{"compound": "ZnPdCu2", "space_group": "P4/mmm, No. 123", "method": "RPA@r2SCAN", "remark": "doubtful: the cell and its end members may not have kept one structure", "energy relative to the composition-weighted average of PdCu and ZnCu in their Pm-3m forms [meV/atom]": -173.8}
{"compound": "ZnPd3Cu4", "space_group": "Im-3m", "method": "r2SCAN", "remark": "doubtful: the cell and its end members may not have kept one structure", "energy relative to the composition-weighted average of PdCu and ZnCu in their Pm-3m forms [meV/atom]": -41.48}